DFT results

InAl3P4 [P-43m], La on In's site, an ordered alloy / DD-RSH-CAM / shortest La–P separation, defect charge +1: 2.76 Å / displacement of La from the lattice site in charge state +1: 0.35 Å / shortest La–P separation, defect charge 0: 2.75 Å / displacement of La from the lattice site in charge state 0: 0.05 Å
GaAl3P4 [P-43m, No. 215], La substituting for Ga, chemically ordered alloy / HSE06 (remark: this charge state isn't settled) / shortest La–P separation, defect charge 0: 2.75 Å / displacement of La from the lattice site in charge state 0: 0.10 Å